PET-MAD-S 1.6 (machine-learned potential) gives neutral molybdenum on the tellurium site in TaMoSe<sub>3</sub>Te in P3m1, #156 (24 atoms per supercell, pure elements as reference) (remark: doubtful: it includes the strain energy of another functional's geometry) a formation energy of 3.1 eV.
GGA-PBEsol gives a neutral Si interstitial in CdZnSi2O6 in R3 (40-atom cell) a largest shift of a host atom of 0.529 Å.
HSE06@PBE gives Li<sub>2</sub>ReCl<sub>6</sub> in R-3, #148 a largest spin moment on one atom of 2.198 μB.
r²SCAN predicts that a neutral interstitial hydrogen atom in HfTaNbC<sub>3</sub> in P3m1, #156 (24 atoms per supercell, pure elements as reference) has a formation energy of 1.6 eV.
LDA predicts that chlorine at the sulfur position in MoVS<sub>2</sub>Se<sub>2</sub> in P-6m2, #187 (with 12.5% chlorine) has a net spin moment of the cell of 0.000 μB and a largest spin moment on one atom of 0.002 μB.
GGA-PBEsol gives YFeNiSi<sub>2</sub> in I-4m2, #119 a lattice constant a of 3.850 Å, a lattice constant c of 9.722 Å, a density of 5.984 g/cm³, a mean distance to the nearest neighbour of 2.410 Å and a shortest distance between two atoms of 2.266 Å.
GGA-PBE predicts that the (100) face of NbSiAs in P4/nmm, #129 (8.7-Å-thick slab) (remark: doubtful: it includes the strain energy of another functional's geometry) has a surface energy of 1.9 J/m².
revTPSS gives Sr<sub>2</sub>ZrRuO<sub>6</sub> in I4/m, #87 a net magnetic moment of 0.2 μB per atom.